Calculated properties

aluminum antimonide (AlSb) (No. 216), interstitial-type Frank partial dislocation, 1/3⟨111⟩ partial dislocation, line along ⟨110⟩, fault in the (111) plane, core configuration of lowest energy found, periodic dipoles with 23 Å between cores | r2SCAN (remark: not checked against measurements) | prelogarithmic elastic factor: 0.286 eV/Å | excess volume per unit length (mean of the Al and Sb cores): 0.8 Å³/Å
indium phosphide (InP) (No. 216), interstitial-type Frank partial dislocation, 1/3⟨111⟩ partial dislocation, line along ⟨110⟩, fault in the (111) plane, core configuration of lowest energy found, periodic dipoles with 21 Å between cores | r2SCAN (remark: not checked against measurements) | prelogarithmic elastic factor: 0.290 eV/Å | excess volume per unit length (mean of the In and P cores): -0.4 Å³/Å
indium arsenide (InAs) (No. 216), screw-oriented perfect dislocation, b = 1/2⟨110⟩, ξ ∥ ⟨110⟩, most favourable core geometry identified, periodic array of dipoles with cores spaced 21 Å | r2SCAN (remark: not checked against measurements) | prelogarithmic elastic factor: 0.249 eV/Å | excess volume per unit length: 2.8 Å³/Å